gas-phase reaction GaHCl2 → GaCl2 + H
functional: ωB97M(2)//PBE0-D3(BJ)
remark: not checked against measurements
DH_298 (bond dissociation enthalpy): 327.1 kJ mol⁻¹

gas-phase reaction GaCl2(OSiH3) → GaCl2 + OSiH3
functional: PBE0-D3(BJ)
remark: not checked against measurements
DH_298 (bond dissociation enthalpy): 407.5 kJ mol⁻¹
entropy of reaction at 298 K and 1 bar: 161 J/(mol K)